Simulation summary

According to GGA-PBEsol, a slab cut parallel to the (10-10) plane of HfNbCSn (thickness ~8 Å, Al replacing the outermost Sn atoms) has an average distance from each atom to its closest neighbor of 2.344 angstrom, a separation of the outermost nuclei along the surface normal of 7.165 angstrom and a nearest-neighbour distance from a substitution site to the rest of the slab of 2.843 angstrom. According to r²SCAN, the (111) surface of V in Im-3m (12.0 Å film) has an average distance from each atom to its closest neighbor of 2.422 angstrom, an extent of the slab's atomic coordinates along the surface normal of 10.52 angstrom and a minimum interatomic distance of 2.277 angstrom.